First-principles data

According to HSE06, PuPmNa2Te4 (P2/m) (remark: 4f levels left out) has a calculated Eg of 1.74 eV.
At the HSE06 level, Cu2AgTeO6 (C2/c) shows a calculated Eg of 1.75 eV.
According to HSE06, OsEuSr2O6 (P2_1/c) has a calculated Eg of 2.10 eV.
At the HSE06 level, HgCuPO4 (C2/m) shows a calculated Eg of 3.78 eV.
At the HSE06 level, K2NaOI (P4/mmm) shows a calculated Eg of 2.58 eV.
At the HSE06 level, Ru2LaSrO6 (Pmn2_1) shows a calculated Eg of 0.72 eV.
At the HSE06 level, Tl2Pb(SeO4)2 (R-3m) shows a calculated Eg of 4.86 eV.
At the HSE06 level, Al2Ca3Sb4 (Pnnm) shows a calculated Eg of 0.58 eV.
According to r2SCAN, Ta4BAs (P4/mcc) has a calculated Eg of 0.00 eV.
At the HSE06 level, Li2S2O6·2H2O (Pnma) shows a calculated Eg of 7.40 eV.
According to HSE06, GaMnSe3 (C2/m) has a calculated Eg of 0.47 eV.
According to r2SCAN+rVV10, BaRb6Br8 (Fm-3m) has a calculated Eg of 5.02 eV.
According to HSE06, Ru2AcK2O7 (I4/mmm) has a calculated Eg of 0.00 eV.
According to HSE06, C12H7Br3O (P-1) has a calculated Eg of 4.43 eV.
At the r2SCAN level, Li3Sc3RhO8 (R-3m) shows a calculated Eg of 0.23 eV.
At the HSE06 level, FeHP2O7 (iron(III) hydrogen diphosphate) (P2_1/c) shows a calculated Eg of 4.07 eV.
According to HSE06, Rb3LuV2O8 (P-3m1) has a calculated Eg of 4.99 eV.
At the HSE06 level, HgCaTl2F6 (P-1) shows a calculated Eg of 4.35 eV.
According to r2SCAN, PdRh4B2 (Ima2) has a calculated Eg of 0.00 eV.
According to HSE06, V2S3 (divanadium trisulfide) (P-1) has a calculated Eg of 0.27 eV.
According to HSE06, ScAcRb2S4 (P2/m) has a calculated Eg of 3.02 eV.
According to HSE06, BiBaLiCl6 (P312) has a calculated Eg of 4.91 eV.
At the r2SCAN level, Ga4InAg8 (C2/m) shows a calculated Eg of 0.00 eV.
According to r2SCAN+rVV10, K2NaNpBr6 (P21/c) has a calculated Eg of 1.92 eV.